A C atom (in C6H18N3Sn; bonded to 3 H and N; C-N 1.48 Å; one of 2 alike) of reacted Sn(NMe2)4 (split into C6H18N3Sn (on In) and C2H6N (on P)) on pristine InP (110) facet (adsorption density 0.68 nm⁻²) was studied in HSE06 ΔSCF on r2SCAN+rVV10 geometries (remark: its lab check passed, but had no case like this; other products may be lower), where its BE(C 1s) relative to E_vac of the surface prior to adsorption (single-line experimental calibration) equals 290.28 eV. Tl-substituted Si3Ge (P-4m2, 6.25% of Ge atoms replaced, dopant density 7.5×10²⁰ cm⁻³) (ordered-alloy model without spin-orbit coupling, periodic arrangement of neutral dopant atoms, undoped bulk r2SCAN cell dimensions) was studied in HSE06 on r2SCAN geometries (remark: not checked against measurements), where its Fermi-surface band velocity as a fraction of the undoped band's, corrected for folding by the dopant superlattice equals 0.99, its Bloch spectral weight of the unfolded band at the Fermi level E_F equals 71 %, its Tl-derived fraction of the band at the Fermi level E_F equals 9.7 % and its projected weight of the undoped band on the atom to be replaced, at the Fermi surface equals 2.1 %. An ordered monolayer of the thiol C11H25NS (R-SH → RS* + ½ H2, R = 11-aminoundecyl) on clean Co(0001) (surface density 4.76 molecules per nm², 1 in each cell) was studied in r2SCAN+rVV10 on rev-vdW-DF2 geometries (remark: this kind of calculation missed its lab check; such changes were mostly too negative), where its work function shift ΔΦ on coating equals -1.91 eV. Within r2SCAN, cleavage through a sheet of Rh on Cu sites in the (100) plane of cubic Cu [Fm-3m] (Rh areal density 3.92 nm⁻², i.e. 1 per 4 in-plane primitive cells, uncharged cell, interlayer spacing 1.79 Å at the cut) (remark: not checked against measurements) is found to have a relaxed cleavage energy (sum over both faces) of 3.71 J/m^2. Within r2SCAN+rVV10 with PBEsol's Born charges and ε∞, the RP-type layered perovskite Ca4Ti3O10 ((001) film at +2% biaxial strain, space group Pc, the ideal Ruddlesden-Popper cell's axes a ≤ b, single domain at 0 K and fixed strain) (remark: this method missed its lab check; the Ruddlesden-Popper cell can't hold tilts that may lower it; the cell is polar, so this may be a frozen ferroelectric's response; r2SCAN+rVV10 missed a lab check of how strain shifts anatase's soft mode) is found to have an induced polarization along the film normal at E = 1 MV/cm (softer bias polarity) of 2.52 μC/cm² and an energy-storage density W at 1 MV/cm normal to the film in the softer sense of 1.26 J/cm³. An O atom (bonded to 2 Ga and 1 Zn at 1.84 to 2.05 Å) in amorphous GaZnO_x (Ga/Zn = 2/1) (pristine structure from quench run 5) was studied in HSE06 on r2SCAN geometries (remark: such values missed their lab check; a learned potential made the glass), where its oxygen-17 quadrupolar coupling C_Q equals -5.35 MHz. diffusion of the interstitial N along the coincidence interface of tetragonal WSi2(110) with Si-terminated 3C-SiC(111) (matched at 4:9 surface cells, rotated by 0.2°, SiC strained by -1.7% and -2.5%) was studied in RPBE (remark: the same calculation in r2SCAN missed its lab check; an idealized interface), where its segregation energy referenced to the identical defect in bulk WSi2 (negative values favor segregation) equals -3.57 eV. Within r2SCAN, an O atom (bonded to 1 In and 2 Ga; 3.46 Å from the defect) at an O vacancy holding two H (charge +2; as one H on metal and a hydroxyl; the missing O was bonded to 3 Ga; nearest metals Ga at 1.8 Å, Ga at 2.3 Å, Ga at 2.7 Å, Ga at 3.0 Å and Ga at 3.0 Å) in amorphous InGaO_x (In/Ga = 1/2) (remark: such values missed their lab check; a learned potential made the glass) is found to have an oxygen-17 quadrupolar coupling C_Q of 4.32 MHz and an asymmetry parameter η of the electric field gradient tensor of 0.64. Within one-shot HSE06 on r2SCAN+rVV10 orbitals and geometries, a wurtzite ZnO (10-10) slab model (space group P63mc, 6 cation layers, no substrate) (2×1 in-plane supercell, bare slab, 1 In replacing Zn plus 1 N replacing O in a 34 Å² cell, dopants in the film's middle layers) (remark: not checked against measurements; the k-mesh can miss a band edge) is found to have an ionisation potential averaged over the two faces of 6.73 eV, an electron affinity averaged over both surfaces of 4.66 eV and a calculated energy band gap (counting any surface states) of 2.07 eV. One CH4 molecule in amorphous TiSi2O6 network (most stable location in one simulation box, center-to-nearest-atom distance in undisturbed glass: 3.01 Å, shortest contact: H···O 2.42 Å) was studied in r2SCAN on r2SCAN+rVV10 geometries (remark: not checked against measurements; a learned potential made the glass), where its gas insertion energy E_ins (w.r.t. the free gas, negative for binding) equals -0.05 eV. The band of the Al-O stretch of O bonded to two Al and C (mixed with the rock of CH3 bonded to C; skeletal bend at Al bonded to C and three O; one mode per cell) at the reacting site after the step O-SiMe3* + [AlMe2(OiPr)]2 → O-Al2Me3(OiPr)2* + SiMe4 (earlier: SiMe3(NMe2) binds at O-H and loses NMe2 as HNMe2) on hydroxylated (101) face of α-cristobalite SiO2 with 4.9 OH nm⁻² present as single silanols (1.6 nm² supercell) was studied in r2SCAN+rVV10 (remark: such values missed their lab check in r2SCAN+rVV10; the product may have lower forms), where its wave number (harmonic) equals 484 cm⁻¹ and its harmonic wavenumber after deuteration (H → D) equals 426 cm⁻¹. Nitrogen substituting for oxygen (NO) in rutile SnO2 [P42/mnm] (spin magnetic moments of 1 and 2 μB in charge states +4 and +3, respectively, metastable in charge state +3) was studied in DD-r2SCAN (remark: it has rearranged away from the named sites; the same atoms are lower as another defect; one charge is never the lowest (negative U); such barriers missed their lab check, and real ones can be far lower), where its classical barrier for hole capture at charge state +3 (configuration-coordinate diagram) equals 0.66 eV. Re on Sn's site in Zn2SnO4 [P4122] was studied in DD-RSH-CAM, where its d_min(Re–O), q = 0 equals 2.00 Å and its displacement of Re from the lattice site in charge state 0 equals 0.03 Å. a Ge vacancy with added 2 H near the interface of pseudomorphic Si0.5Ge0.5 on Si(001) (3.5 Å into the Si0.5Ge0.5 from interface 1) was studied in HISS (remark: one site in one model; not checked against measurements), where its binding energy against dissociation into 2 free H atoms (positive = bound), with charge -1 conserved equals 6.17 eV, its binding energy against dissociation into 2 free H atoms (positive = bound), with charge -2 conserved equals 5.85 eV, its energy released on binding 2 free H atoms, E_F at mid-gap of Si0.5Ge0.5 equals 6.28 eV and its binding energy vs. 2 free H atoms (bound if > 0), Fermi energy at the conduction-band minimum of Si0.5Ge0.5 equals 5.87 eV. Within r2SCAN+rVV10, the ligand transfer F* + SiHCl(CH3)2 → Cl* + SiHF(CH3)2, which hands Cl to a top Cd atom (originally bonded to 7 F) on CdF2(111) surface (surface unit cell of 1.50 nm²) (remark: this method missed its lab check on barriers) is found to have an activation energy E_a, referenced to the adsorbed state of 0.22 eV, a ΔE_TS (relative to the separated reactants) of -0.35 eV and a reverse activation energy from the adsorbed products of 1.28 eV. An ordered monolayer of the carboxylic acid C9H18O2 (R-COOH → RCOO* + H*, R = octyl, H* on a surface anion) on adsorbate-free GaN(10-10) (surface density 2.43 molecules per nm², 2 in each cell) was studied in rev-vdW-DF2 (remark: this kind of calculation missed its lab check; such tilts were far too large), where its mean tilt angle θ of the tails relative to the surface normal equals 70.5 degrees. The etch step (*Si)2(*SiH)Si(NH2) + HF(g) + H2O(g) → (*Si)2SiF(NH2) + *SiH2 + H2O(g) (HF breaking the Si-Si dimer bond, with H2O as the proton's relay) on (100) face of silicon in the 2×1 reconstruction, with each dimer passivated by one NH2 and one H and NH2 confined to one side of the row (1.18 nm² supercell) was studied in rev-vdW-DF2//r2SCAN+rVV10 (remark: not checked against measurements), where its ΔE_ads of the co-adsorbed reactant pair (negative if favorable) equals -1.37 eV. Dissolved Re in WSi2 [I4/mmm] (rich limits set by the pure elements or spontaneous vacancies, ignoring other compounds) was studied in RPBE on r2SCAN geometries (remark: not checked against measurements; may not be converged with the cell's size; this route is in doubt), where its equilibrium interstitial diffusion activation energy Q in the W-rich limit, measured from its lowest-energy site equals 8.87 eV and its equilibrium interstitial diffusion activation energy Q in the Si-rich limit, measured from its lowest-energy site equals 9.78 eV. Chromium diffusion via vacancies in cubic AlIr [Pm-3m] (substitutional on the Ir site, paired with V_Ir) was studied in RPBE on r2SCAN geometries (remark: the same calculation in r2SCAN missed its lab check; an upper bound), where its extrinsic diffusion activation energy (fixed vacancy concentration) equals 4.47 eV. Within HSE06, the fluorine–calcium complex (FO–CaHf) in monoclinic HfO2 [P21/c] (charge 0, spin 1/2, on the O site with 3 Hf at a mean 2.08 Å, about C1 symmetry, nucleus: Hf with 7 O at 2.04 to 2.24 Å, 3.19 Å from the atom with the most spin) (remark: this charge is never the stable one) is found to have an atomic spin population (Voronoi partitioning) of -0.003 electrons and an integrated d spin density inside the atomic PAW sphere of -0.003 electrons. gaseous n-C6H14 (name: hexane) was studied in binary-encounter-Bethe (BEB) theory on G0W0 levels//ωB97X-D3(BJ) (remark: this method missed its lab check), where its total electron ionization (EI) cross-section maximum equals 17.9 Å². Within HISS, the vacancy–tin complex (VAs–SnGa) in GaAs (total magnetic moment 0 μB for q = 0 and 1 μB for q = -1) (remark: the same atoms are lower as another defect; this method missed its lab check) is found to have a charge-state transition level (0/-1) referenced to the VBM of 1.33 eV and a charge-state transition level (0/-1) under the CBM of 0.39 eV. Within PBEsol on r2SCAN geometries, calcium diffusion via vacancies in orthorhombic MoN [Pnma] (on the Mo site, paired with a V_Mo, axes b < c < a, rich limits from the pure elements or spontaneous vacancy formation, competing phases ignored) (remark: the same calculation in r2SCAN missed its lab check; the perfect host can distort, which makes this less sure; a structure wasn't relaxed in its final electronic state; diffusion in real samples may be far faster) is found to have an activation energy of diffusion with equilibrium vacancies, Mo-rich of 3.86 eV and an activation energy of diffusion with equilibrium vacancies, N-rich of 2.79 eV. The C-H pair (interstitial C and interstitial H) in cubic Mo [Im-3m] (108-atom host supercell) was studied in RPBE on rescaled r2SCAN geometries (remark: not checked against measurements; the interaction reaches far, so further shells and periodic images may matter; only an order of magnitude, with no vibrational entropy), where its log₁₀ K_eq for the pairing reaction X + Y ⇌ XY at 100 °C (dilute limit, concentrations normalized per host atom) equals 1.8 and its log₁₀ K_eq for the pairing reaction X + Y ⇌ XY at 400 °C (dilute limit, concentrations normalized per host atom) equals 1.3. Within DD-PBE0, an intact O2 molecule in the interstitial space of amorphous In–Ga–Zn oxide (In/Ga/Zn = 1/1/2) (at a site beside a void where it rests at charge 0 as a triplet O2 molecule, with O bonded to Zn at 2.38 Å, Zn at 2.41 Å, and O bonded to no metal, Fermi level at the conduction band minimum, against O2 gas) (remark: a learned potential made the glass; not checked against measurements, and a related check on crystals missed; without dispersion; one site in one model) is found to have a defect formation energy, q = 0 of 1.77 eV, a defect formation energy, q = -1 of 0.71 eV and a defect formation energy, q = -2 of -0.46 eV. The hydrogen–boron complex (H_i–B_Be) in alpha-BeO (charge 0, Cs symmetry, local vibrational mode: the highest of 3, mainly a stretch of B-H) was studied in r2SCAN, where its harmonic frequency shift on replacing the defect's hydrogen with deuterium equals -815.3 cm⁻¹, its H/D wavenumber ratio in the harmonic approximation on deuteration of the defect equals 1.372 and its change in harmonic wavenumber when the defect's boron-11 atom is replaced by boron-10 equals 8.2 cm⁻¹. Within HSE06 ΔSCF on r2SCAN geometries, titanium substituting for germanium (TiGe) in hexagonal GeO2 (charge 0, atom: O with 1 Ge at 1.74 Å and 1 Ti at 1.81 Å, 1.8 Å from the defect) (remark: such values missed their lab check) is found to have an E_B(O 1s) − E_B(O 1s, perfect crystal) of -0.66 eV. Within HSE06 ΔSCF on r2SCAN+rVV10 geometries, a C atom (in a molecule with no bond to the surface; bonded to 3 H and C; one of 3 alike) of intact adsorbed tBuCOOH on hydroxylated α-Al2O3(0001), with 15.3 bridging OH per nm² (coverage 0.73 per nm²) is found to have a BE(C 1s) relative to E_vac of the surface prior to adsorption (single-line experimental calibration) of 289.79 eV. One impact of a neutral 50 eV Ar atom on rearranged amorphous Si3N4 with NH2 and NH groups (impact at θ_i = 55°, aimed 1.34 Å off H lying 2.4 Å below the top and 1.36 Å off N lying 3.0 Å below the top, slab held at 0 K, depths counted downward from the highest host atom, negative above it) was studied in r2SCAN molecular dynamics (remark: one trajectory, not a mean; a learned potential made the glass), where its kinetic energy (KE) of the bombarding particle after 26.6 fs equals 38.64 eV, its kinetic energy (KE) of the bombarding particle after 31.4 fs equals 37.32 eV, its kinetic energy (KE) of the bombarding particle after 43.6 fs equals 20.09 eV, its kinetic energy (KE) of the bombarding particle after 48.8 fs equals 13.90 eV, its kinetic energy (KE) of the bombarding particle after 83.6 fs equals 12.15 eV and its kinetic energy (KE) of the bombarding particle after 117.3 fs equals 12.44 eV. SiGe (F-43m) with V on 3.12% of the Si sites (7.3×10²⁰ cm⁻³) (ordered alloy, periodic array of neutral dopants, at the undoped r2SCAN lattice, no spin-orbit coupling) was studied in HSE06 on r2SCAN geometries (remark: this method missed its lab check), where its calculated band-gap change ΔE_g for jellium hole doping of the pure host to the same carrier concentration equals -0.006 eV, its hole effective mass from the plasma frequency (undoped host in jellium, same p) equals 0.321 m₀ and its bare plasma energy of the undoped host with the same number of holes in jellium equals 1.77 eV. a single Bi adatom at an A step (with a square microfacet) of Pt(111) was studied in r2SCAN+rVV10 (remark: this method missed its lab check on metal adatoms; the slab's magnetism may be an artefact), where its atomic adsorption energy at the ascending step edge, relative to the free atom (negative if bound) equals -5.207 eV. Within RPBE + transition-state theory with a kT/h prefactor, a dangling bond on a Si atom back-bonded to two Si atoms and one O atom near the HfO2/SiO2/Si(001) interface (model 2) (0.5 Å into the Si from interface 1, the upper (001) face of Si against SiO2, total charge 0, reaction: Si• + H2O → Si-OH + H) (remark: one path at one site in one model; the released atom ends up bonded, not free; not checked against measurements) is found to have a lg(k_f/s⁻¹), ZPE-corrected, at 125 °C of 10.2, a lg(k_f/s⁻¹), ZPE-corrected, at 400 °C of 11.5, a log10 k_r (s⁻¹, ZPE-corrected, T = 125 °C) of -8.8 and a log10 k_r (s⁻¹, ZPE-corrected, T = 400 °C) of 0.3.